Calculated properties

At the DFT (LDA) level, Re$_{3}$SnS$_{4}$Te$_{4}$ [R3m] shows a DOS within ~0.4 eV of E$_F$ of 0.421 states/eV per atom.